Calculated properties

At the r²SCAN level, Zr2FeIr (P4/mmm) shows a D(EF) with spin-orbit interaction of 0.56 per eV per atom and an E_coh (SOC) of 6.05 eV/atom.

According to r²SCAN, Sn₂Ag₈Mg (Immm) has a D(EF) with spin-orbit interaction of 0.31 per eV per atom.

According to r²SCAN, HgMo6S8 (R-3) has a D(EF) with spin-orbit interaction of 0.54 per eV per atom.

According to r²SCAN, Hf5Mn4Al (P4/mmm) has a D(EF) with spin-orbit interaction of 0.71 per eV per atom and an E_coh (SOC) of 4.77 eV/atom.